formula; space group; method; average volume per atom [Å³ per atom]
CoV(PO4)2; P21/m; r2SCAN+U; 11
Ag5Se; P-62m; r2SCAN; 18
CoPdGa2; P4/mmm; r2SCAN; 13
rhombohedral Na4Y3UTe8; No. 166; r2SCAN+rVV10; 32